Compound	Case	Method	Remark	Result
O vacancy next to 2 N incorporated in place of 2 O near the interface of an amorphous SiO2 film on amorphous InGaZnO4 in model 2	in the amorphous InGaZnO4, 0.5 Å away from interface 2	hybrid DFT (HSE06)	one site in one model; a metastable level; the glass itself may hold the carrier; the defect moves or rebonds away from this site; includes a wider rearrangement of the stack; this method missed its lab check	thermodynamic charge-state transition energy (-1/-2) measured from the valence band top of amorphous InGaZnO4 1.96 eV
Mg on Ga's site with added H near the interface of amorphous Al2O3 on amorphous InGaZnO4	2.3 Å into the amorphous InGaZnO4 from interface 1	TASK	one site in one model; a metastable level in HSE06; includes a wider rearrangement of the stack; the same calculation in HSE06 missed its lab check	thermodynamic charge-state transition energy (+2/+1) measured from the valence band top of amorphous InGaZnO4 0.63 eV